DFT results

Crystal & Symmetry & Method & Remark & Result \\
\hline
NaCa₂BiTi₄O₁₂ & Pm, no. 6 & r²SCANh & - & calculated minimum vertical gap between the valence and conduction bands 3.79 eV; calculated E_gap with SO coupling 3.79 eV; crystal density 5.02 g/cc; energy above the convex hull of competing phases 9 meV/atom \\
ScTa2S6 & C2/m & r²SCAN+rVV10 & - & volume 21 Å3/atom \\
niobium rhodium germanide NbRhGe & P6̄2m, no. 189 & Boltzmann equation in r²SCAN+rVV10 & without scattering by electrons; metallic, and in good metals electrons carry most of the heat; the lattice part leaves out scattering by electrons, so may be too high & max-to-min anisotropy ratio of the phonon thermal conductivity at room temperature from r²SCAN BTE calculations 1.41; lowest directional κ_L at room temperature (r2SCAN, phonon BTE) 4.11 W/m·K; isotropic average of the lattice thermal conductivity tensor at room temperature (Boltzmann transport, r2SCAN meta-GGA) 4.67 W/m·K; mean phonon thermal conductivity κ_ph at room temperature and 20 nm grain size calculated using r2SCAN with van der Waals corrections 2.23 W/m·K \\
Ba₃Hf₃Si₂O₁₃ & P6̄2m, no. 189 & r²SCAN & - & calculated E_gap 4.9 eV \\